DFT results

We ran r²SCAN+U on the lithium nickel zirconium oxide Li₂NiZrO₄ in I4̄m2, #119 and found that its magnetization M is 0.00 Bohr magnetons per atom. We ran r2SCAN on the silver chromium tin sulfide AgCrSnS₄ in Imma, #74 and found that its magnetization M is 0.00 Bohr magnetons per atom. When the magnesium tungsten molybdenum oxide Mg₂WMoO₆ in P1, #1 is calculated with r²SCAN+U, the magnetization M is 0.00 Bohr magnetons per atom. We ran r2SCAN on TiCuGa intermetallic in P6₃/mmc, #194 and found that its magnetization M is 0.00 Bohr magnetons per atom.